DFT results

TiWGeSi3 (space group #5) | PET-OMat-S (machine-learned potential) | K_0 171 GPa
CdCu2GeTeSe3 (space group Cm) | PET-OMat-S+D3(BJ) (machine-learned potential) | K_0 60 GPa
Sr2CuPdAl6 (space group #38) | DFT (PBEsol) | K_0 72 GPa
defect zinc-blende Si3P4 | r2SCAN meta-GGA | K_0 79 GPa
InGa3BAs5 (space group #160) | MACE-MPA-0 (machine-learned potential) | K_0 65 GPa
Zn3CdS2Se2 (space group #8) | PET-OMat-S (machine-learned potential) | K_0 58 GPa
Nb2WMoC4 (space group #8) | DFT (PBEsol) | K_0 332 GPa
BaSrFe4P4 (space group #65) | PET-OMAD-S (machine-learned potential) | K_0 91 GPa
CaMg6La (space group P-6m2) | DFT (PBEsol) | K_0 33 GPa
Ti2CuPd5 (space group #139) | PET-OMat-S (machine-learned potential) | K_0 171 GPa
GaAu2Cu9 (space group #164) | DFT (PBEsol) | K_0 164 GPa
Ca2ZnO2ClBr (space group #107) | SevenNet-l3i5+D3(BJ) (machine-learned potential) | K_0 56 GPa
Sn3SbO4F3 (space group #146) | SevenNet-0 (machine-learned potential) | K_0 8 GPa
Pd7Te (space group #225) | vdW-DF3-opt1 | K_0 177 GPa
GaAl5P5As (space group #8) | GFN1-xTB (tight binding) | K_0 69 GPa
TaWMo2As4 (space group #25) | DFT (PBEsol) | K_0 201 GPa